| Compound | Symmetry | Case | Functional | Energy of formation [eV] |
|---|---|---|---|---|
| Ga2Al4PAs5 | No. 156 | neutral V_Al defect (site 4 of 4), 36-atom cell, from the pure elements | DFT-PBEsol | 3.85 |
| ScAl3O6 | No. 8 | neutral V_O defect (next to 1 Al and 2 Sc), 30-atom cell, from the pure elements | DFT (r2SCAN) | 6.90 |